Computed values

Q: What does r2SCAN + Kubo-Greenwood on PBEsol geometries give for randomly distributed Ru_Al substitutional defects in ruthenium aluminide (RuAl) in Pm-3m (defect concentration 11.8 per 100 sites overall, 24% on the Al sublattice, FM starting configuration, frozen lattice, orientationally averaged, 1/ρ = 1/ρ_↑ + 1/ρ_↓) (remark: spin mixing could raise it; this functional tends to overestimate metals' moments)?
A: The residual resistivity is 140 μΩ cm and the residual resistivity per defect concentration is 12 μΩ cm per % of sites.

Task: estimate the PBEsol + Kubo-Greenwood result for amorphous Ti36Si54N10 (melt-quenched, atoms at rest) (remark: the same calculation in r2SCAN missed its lab check on glasses; glasses richer in Si come out far too low; quenched so fast that a real film may be bonded otherwise; a learned potential made the glass).
Answer: residual resistivity 178 μΩ cm

Task: estimate the r2SCAN + Kubo-Greenwood on PBEsol geometries result for randomly placed F atoms on C sites in WC in P-6m2 (11.8 per 100 lattice sites, or 24% of the C sites, atoms at rest, averaged over directions) (remark: many defects may have changed form on relaxing).
Answer: residual resistivity 263 μΩ cm and residual resistivity per defect concentration 22 μΩ cm per % of sites

Q: What does r2SCAN + Kubo-Greenwood on PBEsol geometries give for randomly distributed In_Si substitutional defects in cobalt disilicide (CoSi₂) in Fm-3m (concentration 18% on the silicon sublattice, 12.1 per 100 sites overall, frozen ions, orientationally averaged)?
A: The residual resistivity is 81.6 μΩ cm and the residual resistivity per defect concentration is 6.8 μΩ cm per % of sites.

Task: estimate the LDA + Kubo-Greenwood on PBEsol geometries result for a random distribution of aluminum vacancies in Al₂La in Fd-3m (concentration 9% on the aluminum sublattice, 5.9 per 100 sites overall, frozen ions, orientationally averaged).
Answer: residual resistivity 95.1 μΩ cm and residual resistivity per defect concentration 16 μΩ cm per % of sites

Q: What does PBEsol + Kubo-Greenwood give for randomly distributed Pt_Ni substitutional defects in nickel disilicide (NiSi₂) in Fm-3m (concentration 36% on the nickel sublattice, 12.1 per 100 sites overall, frozen ions, orientationally averaged)?
A: The residual resistivity is 37.4 μΩ cm and the residual resistivity per defect concentration is 3.1 μΩ cm per % of sites.

Q: What does r2SCAN + Kubo-Greenwood on PBEsol geometries give for randomly placed Ta atoms on Al sites in Al in Fm-3m (12.0 per 100 lattice sites, atoms at rest, averaged over directions)?
A: The residual resistivity is 75.0 μΩ cm and the residual resistivity per defect concentration is 6.2 μΩ cm per % of sites.

Task: estimate the LDA + Kubo-Greenwood on PBEsol geometries result for randomly distributed Ar_Ta substitutional defects in tantalum (Ta) in Im-3m (N_defects/N_sites = 3.0/100, static ions, directional average) (remark: many defects may have changed form on relaxing).
Answer: residual resistivity 22.0 μΩ cm and residual resistivity per defect concentration 7.3 μΩ cm per % of sites